{"formula": "Mo-doped rutile GeO2 (P42/mnm) with 6.25% of the Ge sites substituted (2.2×10²¹ cm⁻³)", "case": "periodic array of neutral dopants, at the undoped r2SCAN lattice, no spin-orbit coupling", "xc": "TASK on r2SCAN geometries", "remark": "not checked against measurements", "centroid of the minority-spin Mo d resonance in the conduction band, measured from the valence band maximum [eV]": 4.48, "minority-spin Mo d conduction-band level bottom above the VBM [eV]": 4.16, "top of the minority-spin Mo d level in the conduction band above the valence band edge [eV]": 4.90, "occupied fraction of the Mo d-derived minority-spin level inside the conduction band [%]": 0.0, "percentage of the minority-spin Mo d level in the conduction band residing on the Mo atom [%]": 78}
{"formula": "cubic SrTiO3 (Pm-3m) with Mo on 12.5% of the Ti sites (2.1×10²¹ cm⁻³)", "case": "periodic array of neutral dopants, at the undoped r2SCAN lattice, no spin-orbit coupling", "xc": "HSE06 on r2SCAN geometries", "remark": "not checked against measurements; its carriers are neither clearly free nor bound", "centroid of the minority-spin Mo d resonance in the conduction band, measured from the valence band maximum [eV]": 5.95, "minority-spin Mo d conduction-band level bottom above the VBM [eV]": 5.91, "top of the minority-spin Mo d level in the conduction band above the valence band edge [eV]": 5.99, "occupied fraction of the Mo d-derived minority-spin level inside the conduction band [%]": 0.0, "percentage of the minority-spin Mo d level in the conduction band residing on the Mo atom [%]": 29}